{"formula": "Al₈Cu₂Ag₂Pt₃Ni", "sg": "Fmm2, orthorhombic", "xc": "EAM (force field)", "G_VRH [GPa]": 42.02, "Hill-averaged Young's modulus [GPa]": 111.2, "ω_max(Γ) of the simulation cell [cm^-1]": 314.2, "mixing enthalpy with respect to Pmm2 Pt₂AgCuAl₄ and Pmm2 Ni₂AgCuAl₄ [meV/atom]": -0.362, "Poisson's ratio (Voigt–Reuss–Hill average)": 0.323, "longitudinal wave velocity of the polycrystalline aggregate [km s⁻¹]": 4.402}
{"formula": "LiCuAlGaSe4", "sg": "I-4", "xc": "PBEsol", "G_VRH [GPa]": 23.28, "Hill-averaged Young's modulus [GPa]": 61.29, "ω_max(Γ) of the simulation cell [cm^-1]": 390.2, "mixing enthalpy with respect to I-42m LiCuAl₂Se₄ and I-42m LiCuGa₂Se₄ [meV/atom]": 1.191, "Poisson's ratio (Voigt–Reuss–Hill average)": 0.316, "longitudinal wave velocity of the polycrystalline aggregate [km s⁻¹]": 4.347}